First-principles data

formula; case; method; remark; binding energy of the Co 2p3/2 photoemission line (zero at the Fermi level, calibrated using one measured line) [eV]
bare Co(0001) slab; "surface Co atom (bonded to 9 Co, and to Si of the adsorbate; level with the adsorbate-free surface's top heavy atom; one of 3 alike) beside the adsorbed product of the step SiHMe3 → SiMe3* + H*, θ = 1.19 nm⁻²"; PBEsol ΔSCF on r2SCAN+rVV10 geometries; "its lab check passed, but had no case like this; its calibration, in a metal, may not carry over; the product may have lower forms; about the mean of a spin-split line"; 778.22